First-principles data

| Formula | Symmetry | Case | Method | Volume [Å³/atom] |
|---|---|---|---|---|
| Si3TiW2 | Cm | - | PET-OMAD-S (machine-learned potential) | 14.3 |
| CdO7Zn6 | Imm2 | biaxially strained by +0.8% in the (010) plane | PBEsol | 12.5 |